[PET-MAD-S 1.6 (machine-learned potential)] trigonal F6 Ge1 In1 Li1 (P312, #149): bulk modulus = 31 GPa
[PET-OMat-S (machine-learned potential)] orthorhombic Au3 Nb1 (Pmmn, #59): bulk modulus = 158 GPa
[MACE-MPA-0 (machine-learned potential)] hexagonal Ge1 Mo1 Pd1 (P-62m, #189) (remark: doubtful: it relaxed to a cell whose proportions differ from the given one's by over 8%): bulk modulus = 200 GPa
[EAM (force field)] TaTiW (Imma): bulk modulus = 185 GPa
[HSE03] tetragonal Ir2 Si2 Sr1 (I4/mmm, #139): bulk modulus = 121 GPa
[PET-MAD-S 1.6 (machine-learned potential)] orthorhombic Ag1 Sn1 Zn1 Zr1 (Pmmm, #47): bulk modulus = 98 GPa
[SevenNet-0 (machine-learned potential)] rhombohedral Hg1 Mn3 S2 Se2 (R3m, #160) (remark: not the ground state): bulk modulus = 52 GPa
[DFT (r2SCAN)] MoFe2Rh (I4/mmm) (remark: doubtful): bulk modulus = 203 GPa